Ta2AlC (space group P63/mmc), H migration by the interstitial mechanism, no tunneling, in the slowest direction, along [001]
functional: RPBE + harmonic transition-state theory on rescaled r²SCAN geometries and vibrations
remark: not checked against measurements
log10 of the diffusivity in m²/s (100 °C): -39.7
log10 of the diffusivity in m²/s (400 °C): -24.2
log10 of the diffusivity in m²/s (800 °C): -17.1
activation energy of diffusion (Arrhenius slope at 400 °C): 2.56 eV
log10 of the diffusion prefactor D0 in m²/s (400 °C): -5.1

amorphous In-Zn oxide (In:Zn = 2:1), H atom (neighbours Zn at 1.70 Å (which has 4 O), Zn at 1.82 Å (4 O), In at 2.33 Å (4 O); nearest O at 2.59 and 2.76 Å) at an O vacancy holding one H (charge 0; as H on metal; the missing O was bonded to 2 In and 1 Zn; nearest metals In at 2.0 Å, In at 2.0 Å, Zn at 3.0 Å, Zn at 3.3 Å and In at 3.7 Å)
functional: LAK on r²SCAN geometries
remark: not checked against measurements; a learned potential made the glass; it may ionize in a larger cell; this form is never the stable one in HSE06
isotropic ¹H hyperfine coupling: 48.4 MHz
principal ¹H hyperfine value (smallest in size): 45.6 MHz
principal ¹H hyperfine value (middle in size): 46.6 MHz
principal ¹H hyperfine value (largest in size): 53.1 MHz

vapor-phase FeCl<sub>2</sub>(CO) splitting into neutral FeCl<sub>2</sub> and CO fragments
functional: PBE0-D3(BJ)//ωB97X-D3(BJ)
remark: not checked against measurements
bond dissociation energy at 0 K: 0.57 eV

clean Cu(100) single-crystal surface, ordered monolayer of the phosphonic acid C8H19O3P (R-PO(OH)2 → RPO3H* + ½ H2, R = octyl)
functional: r²SCAN+rVV10 on rev-vdW-DF2 geometries
remark: this kind of calculation missed its lab check; at one density or more, a proton has passed between the heads, so the equation gives their average form
packing density with the lowest energy per molecule (out of 3.94, 4.51 and 5.26): 4.51 molecules/nm²

hydroxylated α-cristobalite SiO<sub>2</sub>(101) (4.9 OH/nm², single silanols), etch step (*O)HfF3 + HF(g) + H2O(g) → *OH + HfF4(g) + H2O(g) (HF breaking the last Hf-O back bond, with H2O as the proton's relay; once the site has reacted with 2 HF; Hf in place of the reacting Si atom; the site also has a dative bond to *OH), 1.63 nm² cell
functional: r²SCAN+rVV10
remark: not checked against measurements; the reference surface relaxed to a lower form
reaction energy (from the separated reactants to the separated products): 0.94 eV
reaction energy (from the separated reactants to the separated products, at the best site found): 0.84 eV
reaction energy (from the separated reactants to the adsorbed products, before desorption): -1.45 eV
desorption energy of both gaseous products: 2.39 eV

the reaction SiF2CH3* → SiFCH3* + F* on Ni-terminated δ-Ni2Si(100) (axes b < a < c)
functional: harmonic transition-state theory on r²SCAN+rVV10//rev-vdW-DF2
remark: the same calculation in rev-vdW-DF2 missed its lab check on barriers
log10 of the forward rate constant in s⁻¹ (200 °C): 2.0
log10 of the forward rate constant in s⁻¹ (300 °C): 3.9
log10 of the forward rate constant in s⁻¹ (400 °C): 5.3
log10 of the backward rate constant in s⁻¹ (300 °C, per site at unit coverages): 9.0

H<sub>2</sub>O<sub>2</sub> + SiH(SiH<sub>3</sub>)<sub>3</sub> → H<sub>2</sub>O + Si(OH)(SiH<sub>3</sub>)<sub>3</sub> (in water), undissociated molecules at 1 mol/L in pure water, no explicit solvent
functional: ωB97M-V/SMD//B3LYP-D4
remark: checked against only a few measurements
Gibbs energy of reaction at 25 °C: -391.8 kJ/mol
electronic energy of reaction: -408.0 kJ/mol

the reaction AlH(CH3)F* → AlHF* + CH3* on Al-terminated RuAl(100)
functional: r²SCAN+rVV10//rev-vdW-DF2
remark: the same calculation in rev-vdW-DF2 missed its lab check
activation barrier from the adsorbed reactant: 1.60 eV
energy of the transition state relative to the gas-phase reactant: -1.04 eV

third transition state in the aqueous cleavage of the Si-N bond of Si(NH2)(OH)2-N(SiH3)2 (a cluster model of silicon nitride) by HF with H3O⁺, 3 further explicit waters, etchant at 1 mol/L, its parts already together, associative path; at this point: Si-N breaks
functional: B3LYP-D4/C-PCM
Si-N distance (bond to the leaving group): 2.454 Å
magnitude of the imaginary frequency: 164 cm-1

OH- and NH-terminated β-Si<sub>3</sub>N<sub>4</sub>(0001) (6.0 OH/nm², 6.0 NH/nm²), reaction Mo(MeCp)(CO)2(NO) → Mo(MeCp)(CO)(NO)* + CO (Mo(MeCp)(CO)2(NO) = dicarbonyl(methylcyclopentadienyl)(nitrosyl)molybdenum), 1.50 nm² cell, gas at 10 Pa
functional: transition-state theory on HSE06-D3(BJ)//r²SCAN+rVV10
remark: r2SCAN+rVV10 missed its lab check on sticking probabilities; a lower path may exist; the slab has a lower form; with estimated vibrations
log10 of the net rate per site in s⁻¹, ignoring competing reactions (150 °C): -10.6
log10 of the net rate per site in s⁻¹, ignoring competing reactions (250 °C): -8.8
log10 of the net rate per site in s⁻¹, ignoring competing reactions (350 °C): -7.6
log10 of the net rate per site in s⁻¹, ignoring competing reactions (450 °C): -6.7

anatase-type TiO<sub>2</sub> with Zr occupying 1 of the Ti sites in 8 formula units, (101) film at +2% biaxial strain, space group P1
functional: r²SCAN+rVV10
remark: not checked against measurements
effective coordination number of Zr: 5.9
largest displacement of Zr from its ideal site: 0.05 Å
largest displacement of O from its ideal site: 0.16 Å

interstitial O in amorphous In-Ga-Zn oxide (In:Ga:Zn = 4:2:3), mean over sites, Fermi level at the conduction band minimum, against ½O2
functional: HSE06 (relaxed in HSE06)
remark: a learned potential made the glass; not checked against measurements, and a related check on crystals missed
formation energy (charge 0): 0.90 eV
formation energy (charge -1): 0.53 eV
formation energy (charge -2): -0.72 eV

S substitutional at the W site of freestanding single-layer 2H-WS<sub>2</sub>
functional: dielectric-dependent range-separated hybrid r²SCAN
most stable charge with Fermi level in mid gap: 0.00 e
highest stable charge: 1 e
lowest stable charge: -1 e

Ru(chd) adsorbed on Ru(10-11), chd: 1,3-cyclohexadiene
functional: r²SCAN+rVV10//rev-vdW-DF2
remark: the same calculation in rev-vdW-DF2 missed its lab check
formation energy (against Ru(s), CH4(g) and H2(g)): 5.30 eV

titanium mononitride (space group #225), Cl at a vacancy trap on the Ti sublattice, Cl next to 6 N and 4 Ti, including the vacancy's formation, Cl taken from HCl with release of H2, removed Ti referred to the pure element
functional: r²SCAN
remark: not checked against measurements
solution energy (without zero-point energy): 9.81 eV
solution energy (with zero-point energy): 9.83 eV

gas-phase reaction Si2H6 → SiH3SiH2 + H
functional: ωB97M-V//PBE0-D3(BJ)
remark: not checked against measurements
reaction enthalpy at 298 K: 374.2 kJ/mol